Simulation summary

Task: estimate the harmonic transition-state theory on optB88-vdW//rev-vdW-DF2 result for SiClI3* → SiI3* + Cl* on the Si-terminated (10-11) surface of hexagonal MoSi2 (remark: the same calculation in rev-vdW-DF2 missed its lab check on barriers; the surface itself rearranges; an adsorbate has partly split).
Answer: log10 of the backward rate constant in s⁻¹ (300 °C, per site at unit coverages) -5.2

Q: What does harmonic transition-state theory on rev-vdW-DF2 give for SiH2Cl2* dissociation to SiH2Cl* + Cl* over Si-precovered, Si-terminated NbSi2(10-12) (13.7 adatoms/nm²) (periodic surface cell of 1.53 square nanometres) (remark: this method missed its lab check on clean surfaces' barriers; the surface itself rearranges; the layer has a lower arrangement that the search missed)?
A: The log10 of the backward rate constant in s⁻¹ (300 °C, per site at unit coverages) is -1.3.

Q: What does harmonic transition-state theory on rev-vdW-DF2 give for the reaction Ta(Cp)* → Ta* + (Cp)* on Si-terminated TaSi2(10-12) precovered with 15.7 Si per nm² (periodic surface cell of 1.53 square nanometres) (remark: this method missed its lab check on clean surfaces' barriers; the surface itself rearranges; the layer rearranges into a lower form than its reference; an adsorbed state may be short-lived; the layer has a lower arrangement that the search missed; the layer is metastable; DFT didn't follow the whole path)?
A: The log10 of the backward rate constant in s⁻¹ (300 °C, per site at unit coverages) is -5.3.

Task: estimate the harmonic transition-state theory on RPBE//rev-vdW-DF2 result for N2O(ads) → N2(ads) + O(ads) on Mo(110) at a C6H6 precoverage of 1.7 nm⁻² (periodic surface cell of 1.75 square nanometres).
Answer: log10 of the backward rate constant in s⁻¹ (300 °C, per site at unit coverages) -15.8 and log10 of the reaction probability per collision from the gas (300 °C, if the layer doesn't block it) 0.0

Task: estimate the harmonic transition-state theory on RPBE//rev-vdW-DF2 result for the reaction Al(CH3CH(CH2)CH3)2(Me-amd)* → Al(CH3CH(CH2)CH3)2* + Me-amd* on Al/Cu-terminated θ-CuAl2(101) (Me-amd: N,N'-dimethylacetamidinate).
Answer: log10 of the backward rate constant in s⁻¹ (300 °C, per site at unit coverages) 8.4 and log10 of the reaction probability per collision from the gas (300 °C) -12.1

Task: estimate the harmonic transition-state theory on r2SCAN+rVV10//rev-vdW-DF2 result for CH2NC* dissociation into CH2* and CN* on the Ni/Si-terminated NiSi(111) surface (remark: the same calculation in rev-vdW-DF2 missed its lab check on barriers; the surface itself rearranges).
Answer: log10 of the backward rate constant in s⁻¹ (300 °C, per site at unit coverages) -2.9

Q: What does harmonic transition-state theory on RPBE//rev-vdW-DF2 give for the reaction cyclo[CH2CH2CH2CH2CH2CH2]* → cyclo[CH2CH2CH2CH2CH2CH]* + H* on Si-terminated C49-TiSi2(021) (axes a < c < b)?
A: The log10 of the backward rate constant in s⁻¹ (300 °C, per site at unit coverages) is -0.1 and the log10 of the reaction probability per collision from the gas (300 °C) is -19.5.

Task: estimate the harmonic transition-state theory on optB88-vdW//rev-vdW-DF2 result for the reaction SiHCl3* → SiCl3* + H* on Si-terminated tetragonal WSi2(112) precovered with 14.5 Si per nm² (1.24 nm² cell) (remark: the same calculation in rev-vdW-DF2 missed its lab check on clean surfaces' barriers; the surface itself rearranges; the search may have missed a lower arrangement of the layer).
Answer: log10 of the backward rate constant in s⁻¹ (300 °C, per site at unit coverages) -8.1

Task: estimate the harmonic transition-state theory on r2SCAN+rVV10//rev-vdW-DF2 result for the reaction Al(CH3CH(CH2)CH3)3Cl* + Ni(tmeda)Cl* → Ni(CH3CH(CH2)CH3)(tmeda)Cl* + Al(CH3CH(CH2)CH3)2Cl* on Al-terminated Ni2Al3(10-11) (tmeda: tetramethylethylenediamine) (remark: the same calculation in rev-vdW-DF2 missed its lab check on barriers; may include the slab's own magnetism; only an estimate, as no saddle converged; further bonds break past the saddle).
Answer: log10 of the backward rate constant in s⁻¹ (300 °C, per site at unit coverages) 10.2

Q: What does harmonic transition-state theory on rev-vdW-DF2 give for the reaction Ir(MeCp)(cod)* → Ir(cyclo[CH2CH2CHCHCH2CHCHCH])(MeCp)* + H* on Ir(100) (cod: 1,5-cyclooctadiene) (remark: this method missed its lab check on barriers; an adsorbate's ring lies on the surface, and has nearly left its metal; close to its periodic image, so may depend on the cell's size)?
A: The log10 of the backward rate constant in s⁻¹ (300 °C, per site at unit coverages) is -21.2.

Q: What does harmonic transition-state theory on RPBE//rev-vdW-DF2 give for the reaction Ta(NH)Cl4* → TaCl4* + NH* on N-terminated ε-TaN(10-11) (remark: the saddle has no imaginary mode on a rigid slab; the barrier may be too low, as DFT didn't follow the whole path)?
A: The log10 of the backward rate constant in s⁻¹ (300 °C, per site at unit coverages) is 1.2.

Q: What does harmonic transition-state theory on RPBE//rev-vdW-DF2 give for the reaction Ru(dmbd)(CO)2* → Ru(dmbd)(CO)* + CO* on Ru(10-15) (dmbd: 2,3-dimethylbutadiene) (remark: the path may not begin at the reactant's pose; no saddle, as the path falls straight to the products)?
A: The log10 of the backward rate constant in s⁻¹ (300 °C, per site at unit coverages) is 13.1.

Task: estimate the harmonic transition-state theory on rev-vdW-DF2 result for the reaction Ir(Me-amd)(CO)* → Ir(Me-amd)* + CO* on Si-terminated IrSi(011) (axes b < a < c) precovered with 15.3 Si per nm² (1.57 nm² cell, Me-amd: N,N'-dimethylacetamidinate) (remark: this method missed its lab check on clean surfaces' barriers; the surface itself rearranges; the layer rearranges into a higher form than its reference, and a lower one may exist; the layer is metastable).
Answer: log10 of the backward rate constant in s⁻¹ (300 °C, per site at unit coverages) 6.6

Task: estimate the harmonic transition-state theory on r2SCAN+rVV10//rev-vdW-DF2 result for the reaction RhCp(CO)2* → Rh(CO)2* + (Cp)* on Rh(100) (remark: the same calculation in rev-vdW-DF2 missed its lab check on barriers).
Answer: log10 of the backward rate constant in s⁻¹ (300 °C, per site at unit coverages) 2.6 and log10 of the reaction probability per collision from the gas (300 °C) 0.0

Q: What does harmonic transition-state theory on RPBE//rev-vdW-DF2 give for the TaF* to Ta* + F* step over Al-terminated Al3Ta(110) pre-covered by C at 9.3 per nm² (periodic surface cell of 1.4 square nanometres) (remark: the surface itself rearranges; the layer rearranges into a lower form than its reference; the layer has a lower arrangement that the search missed; the barrier may be too high, as the path starts above the reactants' lowest state; the saddle has no imaginary mode on a rigid slab; counts from the reactant's rearranged layer; the top may be too high, as its layer is in a higher form than the reactant's; the search may have missed a lower arrangement of the layer; may include a further rebuilding of the surface; the barrier may be too low, as DFT didn't follow the whole path)?
A: The log10 of the backward rate constant in s⁻¹ (300 °C, per site at unit coverages) is -8.2.

Q: What does harmonic transition-state theory on r2SCAN+rVV10//rev-vdW-DF2 give for the reaction SiH2Cl2* → SiH2Cl* + Cl* on Si-terminated PtSi(011) (axes b < a < c) precovered with 17.7 Pt per nm² (periodic surface cell of 1.58 square nanometres) (remark: the same calculation in rev-vdW-DF2 missed its lab check on clean surfaces' barriers; an adsorbed state may be short-lived; the path may rise further; only an estimate, as no saddle converged; further bonds break past the saddle)?
A: The log10 of the backward rate constant in s⁻¹ (300 °C, per site at unit coverages) is 4.2.